First-principles data

* gaseous BBrI2, name: bromodiiodoborane: ωB97M-V//ωB97X-D3(BJ) E(cation, rearranged minimum) − E(cation, neutral geometry) -0.30 eV, E(anion, optimized) − E(anion, neutral geometry) -0.34 eV
* A-La<sub>2</sub>O<sub>3</sub>, V<sub>O</sub>-V<sub>O</sub>, charge -3, spin 3/2, on the O site with 4 La at a mean 2.39 Å and the O site with 4 La at a mean 2.39 Å, about C2h symmetry, nucleus: La with 5 O at 2.40 to 2.90 Å, with the most spin, mean of 2 alike: DD-PBE0 on HSE06 geometries (remark: hardly checked against measurements for such a metal; the ground state is unsure; the orbital term is left out, and may be large; the isotropic part lacks core polarization) ¹³⁹La Fermi contact hyperfine coupling 130 MHz, anisotropic ¹³⁹La hyperfine coupling constant b (A∥ = a + 2b) 5.63 MHz
* CCOH* → CCO* + H* on Ir(211): harmonic transition-state theory on rev-vdW-DF2 (remark: this method missed its lab check on barriers) log10 of the forward rate constant in s⁻¹ at 200 °C 2.6, log10 of the forward rate constant in s⁻¹ at 300 °C 4.4, log10 of the forward rate constant in s⁻¹ at 400 °C 5.7, log10(k<sub>rev</sub>/s⁻¹) at 300 °C, per site at unit coverages 1.8
* reactant complex of the gas-phase reaction Ru(EtCp)(dmpd) + Si(OH)(NH2)3 → Ru(OSi(NH2)3)(EtCp) + Hdmpd, singlet; second reactant: a molecular model of a silanol on nitride; surface modeled: silicon nitride; Hdmpd: 2,4-dimethyl-1,3-pentadiene, dmpd: 2,4-dimethylpentadienyl: ωB97M-V//ωB97X-D3(BJ) (remark: not checked against measurements) H<sub>rel</sub> (298 K, separated reactants as zero) -37.5 kJ mol⁻¹
* diamond(111), with one H on each top C atom, reaction C-H* + MoO2Cl2 → C-MoO2Cl* + HCl (ligand exchange on a hydrogen-ended surface), surface supercell of 0.88 nm²: transition-state theory on HSE06-D3(BJ)//r²SCAN+rVV10 with a ωB97M-V cluster correction (remark: not checked against measurements; its electronic state is in doubt) common logarithm of the rate constant in s⁻¹ for the adsorbed reactant to cross the barrier at 100 °C -36.9, common logarithm of the rate constant in s⁻¹ for the adsorbed reactant to cross the barrier at 200 °C -26.4, common logarithm of the rate constant in s⁻¹ for the adsorbed reactant to cross the barrier at 300 °C -19.5, common logarithm of the rate constant in s⁻¹ for the adsorbed reactant to cross the barrier at 400 °C -14.7
* amorphous Al<sub>2</sub>O<sub>3</sub> with 7.2 OH/nm², reaction O-H* + Mo(MeCp)(CO)2(NO) → O-Mo(CO)2(NO)* + MeCpH (Mo(MeCp)(CO)2(NO) = dicarbonyl(methylcyclopentadienyl)(nitrosyl)molybdenum), supercell area of 1.11 nm²: ωB97M-V//r²SCAN+rVV10 (remark: not checked against measurements; one patch of a glass that a learned potential made; the slab has a lower form) reaction energy from the separated reactants to the adsorbed products 0.23 eV, E(separated products) − E(separated reactants) 1.04 eV, ΔE, separated reactants → separated products, annealed surface 0.68 eV, energy cost of desorbing the volatile by-product 0.81 eV
* gaseous RuCl3Br, name: bromotrichlororuthenium: PBE0-D3(BJ)//ωB97X-D3(BJ) (remark: a ground state's spin is unsure) ΔE<sub>elec</sub>(triplet − singlet) 0.19 eV, electronic spin-state splitting (quintet minus singlet) 0.09 eV
* NH<sub>2</sub>/NH-terminated amorphous Si<sub>3</sub>N<sub>4</sub> (4.3 NH<sub>2</sub>/nm², 4.3 NH/nm²), reaction N-H* + Hf(OiPr)4 → N-Hf(OiPr)3* + iPrOH (Hf(OiPr)4 = tetraisopropoxohafnium) at a full inhibitor layer of acetic acid (bound by AcOH + NH2* → C2H3O2* + NH3; 4.3 per nm²), less one molecule per cell,, supercell area of 1.16 nm²: optB88-vdW//r²SCAN+rVV10 (remark: not checked against measurements; crowded by its periodic images; its edge-sharing tetrahedra may be unusually reactive; one patch of a glass that a learned potential made; the slab has a lower form) ΔE‡ (from the adsorbed state) 1.13 eV